Simulation summary

Within LDA, a (11-20) slab of InGaAlAs<sub>3</sub> (approximately 8 Å thick, indexed in the ordered unit cell, with P on the outermost As sites) is found to have a mean nearest-neighbour (NN) spacing of 2.426 angstrom, a distance between the outermost atomic planes of 6.753 angstrom and a distance from a substituent to the closest unsubstituted atom of the slab of 2.332 angstrom.
The (100) surface plane of Ag<sub>2</sub>Tl<sub>2</sub>AsCl [Pmn2<sub>1</sub>] (6.9 Å thick layer) was studied in GGA-PBE, where its mean nearest-neighbour (NN) spacing equals 2.670 angstrom, its film thickness t from the outermost nuclear positions equals 5.646 angstrom and its min. internuclear distance equals 2.426 angstrom.
Within GGA-PBE, the (001) surface plane of Ti<sub>3</sub>GaAl<sub>2</sub> [P2/m] (13.9 Å thick layer) is found to have a mean nearest-neighbour (NN) spacing of 2.780 angstrom, a film thickness t from the outermost nuclear positions of 11.82 angstrom and a min. internuclear distance of 2.759 angstrom.
Within GGA-PBEsol, the (110) surface plane of PdPtS<sub>2</sub> [Pmm2] (6.0 Å thick layer) is found to have a mean nearest-neighbour (NN) spacing of 2.250 angstrom, a film thickness t from the outermost nuclear positions of 4.443 angstrom and a min. internuclear distance of 2.225 angstrom.
The (11-20) surface plane of K<sub>4</sub>HgP<sub>2</sub> [R-3m] (5.6 Å thick layer) was studied in GGA-PBEsol, where its mean nearest-neighbour (NN) spacing equals 2.830 angstrom, its film thickness t from the outermost nuclear positions equals 3.306 angstrom and its min. internuclear distance equals 2.388 angstrom.
Within GGA-PBEsol, the (100) surface plane of In<sub>2</sub>Al<sub>3</sub>P<sub>4</sub>As [Imm2] (6.0 Å thick layer) is found to have a mean nearest-neighbour (NN) spacing of 2.398 angstrom, a film thickness t from the outermost nuclear positions of 4.581 angstrom and a min. internuclear distance of 2.323 angstrom.
The (110) surface plane of TiMoN [I4<sub>1</sub>md] (7.4 Å thick layer) was studied in GGA-PBEsol, where its mean nearest-neighbour (NN) spacing equals 1.973 angstrom, its film thickness t from the outermost nuclear positions equals 5.976 angstrom and its min. internuclear distance equals 1.848 angstrom.
Within GGA-PBEsol, the (11-20) surface of Ru2Ni [P-3m1] (6.6 Å film) is found to have a mean nearest-neighbour (NN) spacing of 2.475 angstrom, a film thickness t from the outermost nuclear positions of 5.027 angstrom and a min. internuclear distance of 2.382 angstrom.
The (11-20) surface plane of Zr<sub>2</sub>CN [R-3m] (8.2 Å thick layer) was studied in GGA-PBEsol, where its mean nearest-neighbour (NN) spacing equals 2.192 angstrom, its film thickness t from the outermost nuclear positions equals 6.480 angstrom and its min. internuclear distance equals 2.112 angstrom.
Within GGA-PBE, the (110) surface plane of B2 NiAl [Pm-3m] (12.3 Å thick layer) is found to have a mean nearest-neighbour (NN) spacing of 2.474 angstrom, a film thickness t from the outermost nuclear positions of 10.39 angstrom and a min. internuclear distance of 2.420 angstrom.
Within GGA-PBE, the (110) surface plane of rock-salt ZnO (13.8 Å thick layer) is found to have a mean nearest-neighbour (NN) spacing of 2.103 angstrom, a film thickness t from the outermost nuclear positions of 12.16 angstrom and a min. internuclear distance of 2.046 angstrom.
Within GGA-PBEsol, the (010) surface plane of In<sub>2</sub>AlP<sub>3</sub> [Imm2] (6.1 Å thick layer) is found to have a mean nearest-neighbour (NN) spacing of 2.439 angstrom, a film thickness t from the outermost nuclear positions of 4.309 angstrom and a min. internuclear distance of 2.404 angstrom.
Within GGA-PBEsol, the (110) surface plane of Ta<sub>2</sub>CuAl [Pmmm] (6.9 Å thick layer) is found to have a mean nearest-neighbour (NN) spacing of 2.734 angstrom, a film thickness t from the outermost nuclear positions of 4.939 angstrom and a min. internuclear distance of 2.708 angstrom.
The (111) surface of L12 Pd3Sn [Pm-3m] (4.7 Å film) was studied in GGA-PBE, where its mean nearest-neighbour (NN) spacing equals 2.797 angstrom, its film thickness t from the outermost nuclear positions equals 2.334 angstrom and its min. internuclear distance equals 2.790 angstrom.
The (0001) surface of Sr3CrN3 [P63/m] (7.9 Å film) was studied in GGA-PBE (remark: doubtful), where its mean nearest-neighbour (NN) spacing equals 2.124 angstrom, its film thickness t from the outermost nuclear positions equals 5.172 angstrom and its min. internuclear distance equals 1.728 angstrom.
The (100) surface plane of In<sub>3</sub>GaTe<sub>2</sub>Se<sub>2</sub> [C2] (12.2 Å thick layer) was studied in r²SCAN, where its mean nearest-neighbour (NN) spacing equals 2.672 angstrom, its film thickness t from the outermost nuclear positions equals 11.55 angstrom and its min. internuclear distance equals 2.442 angstrom.